Simulation summary

Within r²SCAN, Y2IrPd3Ge4 (P-4m2, #115) is found to have a calculated band gap with spin-orbit coupling of 0.00 eV.

YFeCoSi2 (I-4m2) was studied in r²SCAN, where its states at the Fermi level equals 0.42 per eV per atom.

Sc3AuGa3 (Imm2, #44) was studied in r²SCAN, where its bulk modulus equals 90 GPa.

Within HSE06, La3Si2O7Cl3 (P21, #4) is found to have a calculated least direct gap of 6.65 eV and a calculated band gap with spin-orbit coupling of 6.42 eV.

RbTl2TaBr8 (P2/m, #10) was studied in HSE06, where its calculated least direct gap equals 1.75 eV, its calculated band gap with spin-orbit coupling equals 1.66 eV and its calculated least direct gap with spin-orbit coupling equals 1.70 eV.

Ag3TeS (R-3, #148) was studied in r²SCAN, where its interband ε2 (0.5 eV) equals 46, its interband ε2 (0.75 eV) equals 23, its interband ε2 (1 eV) equals 15, its interband ε2 (1.25 eV) equals 7.9, its interband ε2 (1.5 eV) equals 3.3 and its interband ε2 (2 eV) equals 4.6.

Within r²SCAN, Sc6Ir5Ga (Immm, #71) is found to have a width of hyperbolic range of 0.00 eV and a mean interband ε2 from 800 to 2500 nm of 73.

LaPd3As2 (C2/m) was studied in r²SCAN, where its nearest neighbours (Pd–As) equals 2.42 Å and its nearest neighbours (La–As) equals 3.17 Å.

Within r²SCAN, Ba2NiSn6 (P-3m1) is found to have a volume of 29.2 Å³ per atom.

Within HSE06, V3(P2S6)2 (C2, #5) is found to have a calculated least direct gap of 0.94 eV.

Within r²SCAN, TmPt2B (P6222, #180) (remark: metallic, and in good metals electrons carry most of the heat) is found to have a bulk over shear modulus of 3.21, a longitudinal sound speed of 4.13 km/s, a transverse sound speed of 1.94 km/s, a mean sound speed of 2.18 km/s, a Debye temperature of 259 K and a minimum lattice thermal conductivity of 0.71 W/(m K).

Within r2SCAN+rVV10, Cs2RbAu3Bi2 (R-3m, #166) is found to have an electron mass (in the ab plane) of 0.32 m_e and an electron mass (along c) of 1.2 m_e.